MoSi2 in P6222 (on the lattice of CrSi2) was studied in PBEsol, where its calculated band-gap energy equals 0.00 eV.
CdIn2HfO6 in P-6m2 was studied in MACE-MPA-0 (machine-learned potential) (remark: without LO-TO splitting), where its highest optical phonon frequency at Γ equals 606 cm-1.
Ga2Se3TeTl2 in P3m1, No. 156 was studied in PBE+D3(BJ) (remark: without LO-TO splitting), where its highest optical phonon frequency at Γ equals 237 cm-1.
Co5Ge6RuZr in Cmm2, No. 35 (-3% biaxial strain in the (010) plane) was studied in PBE, where its calculated band-gap energy equals 0.00 eV.